DFT results

Q: What does r2SCAN with semicore states give for an O atom (bonded to 1 In, 1 Ga and 1 Zn at 1.82 to 2.02 Å) in underdense amorphous InGaZnO4 of density 5.24 g/cm³ (defect-free quenched configuration #5) (remark: such values missed their lab check; a learned potential made the glass)?
A: The ¹⁷O quadrupolar coupling constant C_Q is 5.31 MHz.